Computed values

compound & space group & case & functional & remark & isotropic part of the ²⁹Si hyperfine tensor [MHz] & ²⁹Si anisotropic HFCC A$_{aniso}$ (A∥ = A$_{iso}$ + 2A_aniso) [MHz] \\
\hline
4H-silicon carbide & - & vanadium-on-Si substitution neighboring the H interstitial, 4H polytype, charge -2, spin 1, on the quasi-cubic site of Si, about Cs symmetry, nucleus: Si with 4 C at 1.82 to 1.91 Å, 3.08 Å from the atom with the most spin, mean of 2 alike & PBEsol on HSE06 geometries & the isotropic part lacks core polarization & -18.9 & -0.58 \\
diamond cubic Si & Fd-3m & Au on Si's site next to Sb on Si's site, charge -1, spin 1/2, about Cs symmetry, nucleus: Si with 4 Si at 2.36 to 2.37 Å, 3.8 Å from the atom with the most spin, mean of 2 alike & DD-PBE0 on HSE06 geometries & the isotropic part lacks core polarization & -21.3 & -3.62 \\